Calculated properties

gas-phase RhCl₃ + GeH₄ ligand-exchange product complex before dissociation into RhHCl₂ and GeH₃Cl, spin singlet | r²SCAN-D4//ωB97X-D3(BJ) (remark: not checked against measurements; a ground state's spin is unsure) | enthalpy at 298 K relative to the separated reactants: -187.5 kJ/mol
aqueous hydrolysis of the Si–P bond in the Si(OH)₃–PH₂ cluster model of P-doped Si, associative pathway in pure water, 3 extra explicit H2O | ωB97M-V/SMD//B3LYP-D4 (remark: this method missed its lab check; the change with temperature is unreliable) | Gibbs energy barrier at 80 °C (largest rise from the reactants or any minimum reached first): 97.4 kJ/mol | log10 of the Eyring rate per bond in s⁻¹ (80 °C, in pure water): -1.5 | Gibbs energy barrier at 160 °C (largest rise from the reactants or any minimum reached first): 112.8 kJ/mol | log10 of the Eyring rate per bond in s⁻¹ (160 °C, in pure water): -0.7